First-principles data

Compound & Symmetry & System & Functional & Remark & Result \\
\hline
AlB4N5 & I-4 & -1.5% uniaxial strain along [001] & GFN1-xTB (tight binding) & - & volume per atom 6.8 Å³ per atom \\
Zn2Hg2SSe3 & P3m1, trigonal & +2.4% (0001) biaxial strain & PET-MAD-S 1.6 (machine-learned potential) & - & volume per atom 26.0 Å³ per atom \\
In3Ga3Se4Te2 & - & isolated sheet & PBEsol & - & formation energy -0.40 eV atom⁻¹ \\
Mg6MnAs2 & P-62m & -0.75% uniaxial strain along [0001] & TPSS & - & total magnetic moment per atom 0.42 μ_B/atom \\
SiC2N4 & Pn-3m, cubic & +3.6% (111) biaxial strain & HSE06 & - & unit-cell edge length a 6.601 Å; ρ 1.263 g/cm^3; mean nearest-neighbour distance 1.272 Å; minimum first-shell distance around C 1.200 Å; maximum first-shell bond length around carbon 1.206 Å; out-of-plane strain ε⊥ for the (111) orientation -9.333 % \\
C7H5NO5 & P-1, triclinic & +1.6% biaxial strain parallel to (100), zero out-of-plane strain & rVV10 & - & orientationally averaged effective hole mass (harmonic average) 3.016 m₀; energy relative to the unstrained structure 0.657 meV atom⁻¹; avg. in-plane stress (+ = tension) 0.631 GPa \\
Li2SnGeS4 & Cm & - & LDA & doubtful: it includes the strain energy of another functional's geometry & formation energy -0.90 eV atom⁻¹ \\
caesium hexafluorouranate(V) (CsUF6) & R-3, rhombohedral & - & PBEsol+SOC & - & largest local magnetic moment (spin contribution) 0.839 μB; magnitude of the largest atomic orbital magnetic moment 0.943 μB \\
InYTe2 & Cccm, orthorhombic & - & r2SCAN & - & formation energy -0.90 eV atom⁻¹ \\
La3Pd4Cu4 & Immm, orthorhombic & - & r2SCAN & - & formation energy -0.53 eV atom⁻¹ \\
GaSCl & Amm2 & +1.5% biaxial strain in the (001) plane, other dimensions held & SCAN+rVV10 & - & calculated band gap Eg 2.73 eV \\
orthorhombic ZnGeN2 & Pna21 & +2.25% uniaxial strain along [100], other dimensions held & PBEsol & - & orientationally averaged effective hole mass (harmonic average) 0.531 m₀; energy relative to the unstrained structure 5.193 meV atom⁻¹; σ (uniaxial, tension positive) 7.016 GPa \\